{"compound": "3C-SiC", "space_group": "F-43m", "system": "interstitial B, charge +1, no free-carrier scattering, 1e20 defects/cm³, 300 K, relaxation-time approximation", "method": "r²SCAN + T-matrix and Boltzmann transport", "remark": "this method missed its lab check on dopants that give free carriers; the defect's scattering is probably a little low; may not be converged in the phonon mesh", "cut-off frequency below which phonon modes account for 50% of the lattice heat conduction [THz]": 3.4, "mean free path below which phonons carry 50% of the heat [nm]": 1200}
{"compound": "BN", "space_group": "No. 216", "system": "Sb substitutional on B, 1 × 10²⁰ cm⁻³ defects in the +1 charge state, 1 unpaired electron each, at 300 K in the relaxation time approximation, excluding scattering by free carriers", "method": "r²SCAN + T-matrix and Boltzmann transport", "remark": "this method missed its lab check on dopants that give free carriers; the defect's scattering is probably a little low; leaves out scattering by the defect's spin or reorientation", "cut-off frequency below which phonon modes account for 50% of the lattice heat conduction [THz]": 12, "mean free path below which phonons carry 50% of the heat [nm]": 74}
{"compound": "ZnInGaO4", "space_group": "No. 160", "system": "Cr substitutional on Ga, ordered structure, charge state +1, 2 unpaired electrons, phonon-carrier scattering neglected, defect concentration 1×10²⁰ cm⁻³, T = 300 K, RTA", "method": "PBEsol (partly with r²SCAN force constants) + T-matrix and Boltzmann transport", "remark": "the same calculation in r2SCAN missed its lab check on dopants that give free carriers; the defect's scattering is probably a little low; leaves out scattering by the defect's spin or reorientation; the real, disordered material conducts heat much less well", "cut-off frequency below which phonon modes account for 50% of the lattice heat conduction [THz]": 1.6, "mean free path below which phonons carry 50% of the heat [nm]": 190}
{"compound": "C", "space_group": "No. 227", "system": "substitutional Be atom, charge state -2, free-carrier scattering neglected, defect concentration 1 × 10²⁰ cm⁻³, T = 300 K, RTA", "method": "HSE06 (partly with r²SCAN force constants) + T-matrix and Boltzmann transport", "remark": "the same calculation in r2SCAN missed its lab check on dopants that give free carriers; from a small supercell, whose images affect the defect strongly", "cut-off frequency below which phonon modes account for 50% of the lattice heat conduction [THz]": 8.9, "mean free path below which phonons carry 50% of the heat [nm]": 960}
{"compound": "zinc-blende GaAs", "space_group": "F-43m", "system": "H on As's site, charge +2, H relaxed off the site, no free-carrier scattering, 1e20 defects/cm³, 300 K, relaxation-time approximation", "method": "r²SCAN + T-matrix and Boltzmann transport", "remark": "this method missed its lab check on dopants that give free carriers; the defect's scattering is probably a little low; rough, as an atom is too loosely held to be harmonic", "cut-off frequency below which phonon modes account for 50% of the lattice heat conduction [THz]": 1.3, "mean free path below which phonons carry 50% of the heat [nm]": 58}
{"compound": "wurtzite AlN", "system": "Pb substitutional on Al, charge state +1, free-carrier scattering neglected, defect concentration 1 × 10²⁰ cm⁻³, T = 300 K, RTA", "method": "r²SCAN + T-matrix and Boltzmann transport", "remark": "this method missed its lab check on dopants that give free carriers; the defect's scattering is probably a little low", "cut-off frequency below which phonon modes account for 50% of the lattice heat conduction [THz]": 7.2, "mean free path below which phonons carry 50% of the heat [nm]": 54}
{"compound": "rock-salt MgO", "system": "N at an interstitial site, charge state -1, free-carrier scattering neglected, defect concentration 1 × 10²⁰ cm⁻³, T = 300 K, RTA", "method": "PBEsol (partly with r²SCAN force constants) + T-matrix and Boltzmann transport", "remark": "the same calculation in r2SCAN missed its lab check on dopants that give free carriers; the defect's scattering is probably a little low; rough, as an atom is too loosely held to be harmonic", "cut-off frequency below which phonon modes account for 50% of the lattice heat conduction [THz]": 7.1, "mean free path below which phonons carry 50% of the heat [nm]": 19}
{"compound": "cubic AlSb", "system": "As substitutional on Al, defect charge q = 0, n_def = 1 × 10^20 cm^-3, T = 300 K, RTA solution", "method": "HSE06 (partly with r²SCAN force constants) + T-matrix and Boltzmann transport", "remark": "the same calculation in r2SCAN missed its lab check; from a small supercell, whose images affect the defect strongly", "cut-off frequency below which phonon modes account for 50% of the lattice heat conduction [THz]": 2.2, "mean free path below which phonons carry 50% of the heat [nm]": 140}
{"compound": "wurtzite GaN", "space_group": "No. 186", "system": "Ge substitutional on Ga, charge state +1, free-carrier scattering neglected, defect concentration 1 × 10²⁰ cm⁻³, T = 300 K, RTA", "method": "r²SCAN + T-matrix and Boltzmann transport", "remark": "this method missed its lab check on dopants that give free carriers; the defect's scattering is probably a little low", "cut-off frequency below which phonon modes account for 50% of the lattice heat conduction [THz]": 3.0, "mean free path below which phonons carry 50% of the heat [nm]": 500}